At the DFT-r2SCAN level, Sc3Se2S [Immm] shows a density of states within about 0.2 eV of the Fermi energy of 0.511 states/eV per atom. According to LAK, tetragonal CuHg$_{2}$GaTe$_{4}$ [I$\bar{4}$2m] (remark: doubtful: it includes the strain energy of another functional's geometry) has an E$_{form}$ of -0.18 eV per atom. At the DFT-PBEsol level, Ca2FeO3 [Immm] (remark: not the ground state; doubtful: it relaxed to a cell whose proportions differ from the given one's by over 8%) shows a cell volume per atom of 12.1 Å³/atom. At the DFT-r2SCAN level, orthorhombic Ga$_{3}$PAsSb [Imm2] shows a cell volume per atom of 23.8 Å³/atom. At the DFT-r2SCAN level, monoclinic Ba$_{3}$NF$_{3}$ [P2$_{1}$/m] shows a lowest zone-centre optic mode frequency (negative when imaginary) of 38.43 cm-1. According to DFT-HSE06, rhombohedral Cs$_{3}$Au$_{3}$P$_{2}$ [R$\bar{3}$m] (+2.25% [11$\bar{2}$0] uniaxial strain) has a lowest zone-centre optic mode frequency (negative when imaginary) of 25.05 cm-1. According to RPA@r2SCAN, As3GaN4 [P3m1] has an E$_{form}$ of 0.78 eV per atom. At the DFT-PBEsol level, tetragonal AgCu$_{5}$ [P4/mmm] (at 5 GPa) shows a cell volume per atom of 11.9 Å³/atom.